r2SCAN+rVV10 run on Ge4SeS3 (space group P-1), Sn on Se's site, an ordered alloy (remark: this charge state isn't settled) finished: Sn–Ge nearest-neighbour bond length for charge -2 = 2.64 Å, displacement of Sn from the lattice site in charge state -2 = 0.09 Å